First-principles data

SevenNet-0 (machine-learned potential) gives ordered Sc$_{0.5}$Al$_{0.5}$N in No. 123 a shear modulus (Hill average) of 141.9 GPa, a Young's modulus (Hill average) of 356.4 GPa, an energy of mixing from ScN and AlN in the Fm-3m structure of 166.1 meV/atom, a Poisson's ratio (Hill average) of 0.256, a longitudinal speed of sound in a polycrystal of 10.27 km/s and a transverse speed of sound in a polycrystal of 5.885 km/s.

MACE-MPA-0+D3(BJ) (machine-learned potential) gives Hg$_2$TeO$_4$ in No. 13 a shear modulus (Hill average) of 7.81 GPa, a Young's modulus (Hill average) of 21.39 GPa, a highest zone-centre vibration of the computed cell of 770.2 cm⁻¹ and a Poisson's ratio (Hill average) of 0.370.

GFN1-xTB (tight binding) predicts that HfGeSi$_4$N$_8$ in No. 1 has a shear modulus (Hill average) of 54.13 GPa, a Young's modulus (Hill average) of 147.1 GPa, a highest zone-centre vibration of the computed cell of 891.0 cm⁻¹, a Poisson's ratio (Hill average) of 0.359, a longitudinal speed of sound in a polycrystal of 7.009 km/s and a transverse speed of sound in a polycrystal of 3.290 km/s.

PET-MAD-S 1.6 (machine-learned potential) gives ZrSiC$_2$ in No. 8 a shear modulus (Hill average) of 57.25 GPa, a Young's modulus (Hill average) of 154.3 GPa, a highest zone-centre vibration of the computed cell of 884.7 cm⁻¹, a Poisson's ratio (Hill average) of 0.347, a longitudinal speed of sound in a polycrystal of 7.270 km/s and a transverse speed of sound in a polycrystal of 3.517 km/s.